rhombohedral BaCa2Zn3O3S3 [R3] | DFT (PBEsol) | v_L (polycrystal) 5.178 km s⁻¹ | v_t (polycrystal) 2.772 km s⁻¹ | Debye temperature derived from elastic moduli 351.7 K